r2SCAN gives CdMg₆S₇ (R3m, no. 160) a static dielectric constant ε0 of 6.6. r2SCAN predicts that LiTaO3 (C2/m) has a static dielectric constant ε0 of 35.9. As measured, LiTaO3 (R3c) has a static permittivity of 46 (single crystal, approximate typical value). PBEsol predicts that KLu2NbO6 (C2/m) has a static dielectric constant ε0 of 17.7. r2SCAN+D4 predicts that ordered Mg₀.₂₅Cd₀.₇₅F₂ (Immm, no. 71) has a static dielectric constant ε0 of 7.0. r2SCAN predicts that PtZnF₆ (R-3, no. 148) has a static dielectric constant ε0 of 5.5. PBEsol predicts that lithium orthotantalate (Li₃TaO₄) (C2/m, no. 12) ((001) biaxial strain, ε∥ = +2%, ε⊥ = 0) has a static dielectric constant ε0 of 64.2. r2SCAN gives ordered Mg₀.₄Cd₀.₆Se₀.₄S₀.₆ (Cm, no. 8) a static dielectric constant ε0 of 8.1. PBEsol predicts that Sr3As2 (P-3m1) (remark: doubtful) has a static dielectric constant ε0 of 17.7.